Computed values

Task: estimate the DFT (LDA) result for a (100) slab of BaCaZn (approximately 14 Å thick, indexed in the unit cell of the ordered structure).
Answer: WF 1.54 eV

Q: What does hybrid DFT (HSE06) give for a (10-10)-oriented surface of Ti3Cu4Ge2 (No. 189) (15.9 Å thick film)?
A: The WF is 3.60 eV.

Task: estimate the HSE03 result for the (110) surface of W2Mo (I4/mmm) (11.1 Å film).
Answer: WF 4.78 eV

Task: estimate the DFT (LDA) result for a (001) film of Y2Sb (about 8 Å thick, with Sc for the outermost Y).
Answer: WF 3.37 eV

Task: estimate the r2SCAN+rVV10 result for a (11-20)-oriented surface of IrRh2CoAl4 (No. 166) (4.2 Å thick film).
Answer: WF 4.91 eV

Task: estimate the DFT (r2SCAN) result for a (101)-oriented surface of YHf2Rh3 (No. 123) (9.2 Å thick film).
Answer: WF 3.61 eV

Q: What does hybrid DFT (HSE06) give for a (0001)-oriented surface of Ti6Sn2O (No. 164) (18.9 Å thick film)?
A: The WF is 4.31 eV.

Q: What does hybrid DFT (HSE06) give for a (110)-oriented surface of Ni2AgCuIn8 (No. 89) (9.3 Å thick film)?
A: The WF is 4.46 eV.

Task: estimate the rev-vdW-DF2 result for a (110)-oriented surface of ScIrGa2 (No. 63) (11.5 Å thick film).
Answer: WF 3.75 eV

Q: What does optPBE-vdW give for a (0001) film of Ni2AgIn2 (about 10 Å thick (on the ordered crystal's own axes))?
A: The WF is 4.37 eV.

Q: What does TM give for a (11-20)-oriented surface of BaPdAs (No. 187) (10.8 Å thick film)?
A: The WF is 3.30 eV.

Q: What does r2SCAN+SOC give for a (100)-oriented surface of WRu3 (No. 139) (5.7 Å thick film)?
A: The WF is 4.74 eV.

Q: What does SOGGA give for a (100)-oriented surface of LaAg2Al2 (No. 139) (6.7 Å thick film)?
A: The WF is 3.66 eV.

Q: What does DFT (r2SCAN) give for a (100)-oriented surface of BaAu2BiSb (No. 129) (7.4 Å thick film)?
A: The WF is 3.98 eV.

Q: What does DFT (r2SCAN) give for a (010)-oriented surface of PtNiCu3 (No. 44) (7.0 Å thick film)?
A: The WF is 4.84 eV.

Task: estimate the DFT (r2SCAN) result for the (100) surface of LaPtAuSi2 (P4/nmm) (10.8 Å film).
Answer: WF 4.11 eV

Task: estimate the DFT (LDA) result for a (101)-oriented surface of AgCu3 (No. 129) (8.0 Å thick film).
Answer: WF 4.53 eV

Q: What does DFT (LDA) give for a (10-10)-oriented surface of Mn5Ir (No. 189) (3.8 Å thick film) (remark: doubtful)?
A: The WF is 4.02 eV.

Q: What does DFT (r2SCAN) give for a (100)-oriented surface of V6Mo (No. 12) (13.3 Å thick film)?
A: The WF is 4.01 eV.

Task: estimate the r2SCAN+rVV10 result for the (11-20) surface of Sc2SiS (R-3m) (5.5 Å film).
Answer: WF 4.08 eV

Q: What does DFT-PBEsol give for the (010) surface of TiW (Cmme) (9.1 Å film)?
A: The WF is 4.67 eV.

Q: What does DFT-PBEsol give for a (010)-oriented surface of InGaAlSb3 (No. 38) (8.7 Å thick film)?
A: The WF is 4.46 eV.

Q: What does DFT-PBEsol give for a (101) slab of Zr6C2N (t_film ≈ 10 Å, surface ∥ parent {301}_tet, B replacing the outermost C)?
A: The WF is 3.51 eV.

Task: estimate the DFT (r2SCAN) result for a (11-20)-oriented surface of Ni2SnSb (No. 187) (7.8 Å thick film).
Answer: WF 4.73 eV

Q: What does vdW-DF-cx give for the (11-20) surface of Ru3Ir (P-6m2) (8.1 Å film)?
A: The WF is 4.34 eV.

Task: estimate the hybrid DFT (HSE06) result for a (001)-oriented surface of Ca5Au2 (No. 15) (11.4 Å thick film).
Answer: WF 2.88 eV

Q: What does HISS give for a (11-20) slab of IrCu3Al6 (about 8 Å thick, with cobalt in place of the outermost aluminum) (remark: doubtful)?
A: The WF is 4.40 eV.

Q: What does optB88-vdW give for a (100)-oriented surface of Sr2Pd2Al (No. 43) (10.2 Å thick film)?
A: The WF is 3.00 eV.

Q: What does hybrid DFT (HSE06) give for a (10-10)-oriented surface of Ni2Cu3Al3 (No. 189) (5.6 Å thick film)?
A: The WF is 4.47 eV.

Q: What does DFT (r2SCAN) give for a (101)-oriented surface of Ru2CoAl3 (No. 123) (11.1 Å thick film)?
A: The WF is 4.13 eV.

Task: estimate the DFT-PBEsol result for a (100)-oriented surface of CaPd2Zn2 (No. 139) (8.2 Å thick film).
Answer: WF 3.80 eV

Q: What does hybrid DFT (HSE06) give for a (10-10) slab of CrIr5 (~12 Å slab cut parallel to {11-20} of the hexagonal parent structure, with Rh occupying the outermost Ir sites)?
A: The WF is 4.17 eV.